When 2L WSe2 (R-type, AbA BcB → AbA CaC sliding) (-4% equibiaxial strain, bottom-up stacking notation, uppercase anions) is calculated with optB86b-vdW (remark: not checked against measurements), the lattice constant (fixed at the lone layer's with this strain) is 3.165 Å, the change in the electrostatic potential step (vacuum above minus below) is 69.6 mV, the switchable 2D polarization (half the magnitude of the change in the vertical dipole per area) is 0.308 pC/m, the 2D elastic constant C11 of one layer is 173.2 N/m and the 2D elastic constant C12 of one layer is 30.3 N/m.
We ran r²SCAN+rVV10//rev-vdW-DF2 on adsorbed Co(PF3) on Co(0001) (remark: the same calculation in rev-vdW-DF2 missed its lab check; a bond is so stretched that an adsorbate may be little more than its pieces; a ligand is bound by another atom than usual; some starts fell apart, so it may be short-lived) and found that its formation energy (against Co(s), HF(g), PH3(g) and H2(g)) is -2.12 eV.
When the gas-phase reaction HfCpCl3 + Si(NH2)(OSiH3)3 → Hf(NH2)Cl3 + Si(OSiH3)3(cyclo[CHCHCHCHCH]) (second reactant: a molecular model of an amino group on oxide; surface modeled: silicon oxynitride) is calculated with transition-state theory with Eckart tunneling on PW6B95-D3(BJ)//ωB97X-D3(BJ) (remark: not checked against measurements; another of the model's groups binds in the highest saddle, which may lie too low), the log10 of the rate constant in cm³ molecule⁻¹ s⁻¹ (100 °C, high-pressure limit) is -32.7, the log10 of the rate constant in cm³ molecule⁻¹ s⁻¹ (200 °C, high-pressure limit) is -29.8, the log10 of the rate constant in cm³ molecule⁻¹ s⁻¹ (300 °C, high-pressure limit) is -27.8 and the log10 of the rate constant in cm³ molecule⁻¹ s⁻¹ (400 °C, high-pressure limit) is -26.4.
When the reaction CH2C(O)CHCC* → CCCHCO* + CH2* on Si-terminated CoSi2(111) is calculated with optB88-vdW//rev-vdW-DF2 (remark: not checked against measurements), the reaction energy (each species adsorbed separately) is 0.85 eV.
We ran HSE06 on r²SCAN geometries on an O atom (bonded to 2 In and 2 Zn; 3.29 Å from the defect) at interstitial H (charge -1; as a hydroxyl; nearest metals Zn at 2.4 Å, Zn at 2.4 Å, Zn at 2.6 Å, In at 2.6 Å and In at 2.7 Å) in In-Ga-Zn oxide (amorphous, 3:1:2 metal atomic ratio) (remark: such values missed their lab check; a learned potential made the glass; it may ionize in a larger cell; metals trap two of the electrons, and in HSE06 such forms are almost never as stable as charge +1) and found that its quadrupole coupling C_Q of ¹⁷O is 3.40 MHz.
When SiClN(CH3)2(ads) → N(CH3)2(ads) + SiCl(ads) on Mo3Si(110) with Si termination is calculated with rev-vdW-DF2 (remark: this method missed its lab check), the activation barrier from the adsorbed reactant is 0.71 eV.
When gaseous Mo(CO)2(PMe3)⁺ (doublet, cation of: dicarbonyl(trimethylphosphine)molybdenum) is calculated with PBE0-D3(BJ)//ωB97X-D3(BJ), the electronic energy of the quartet relative to the doublet is 0.44 eV.
When the strontium–rhodium neutral-atom pair in isolation (lowest potential curve found, separated-atom asymptote set to zero) is calculated with scalar-relativistic ωB97M-V (remark: not checked against measurements), the interaction energy (0.3 Å apart) is 10281.4 eV, the interaction energy (0.35 Å apart) is 6964.4 eV, the interaction energy (0.4 Å apart) is 4954.2 eV, the interaction energy (0.45 Å apart) is 3483.8 eV, the interaction energy (0.5 Å apart) is 2500.9 eV and the interaction energy (0.6 Å apart) is 1401.2 eV.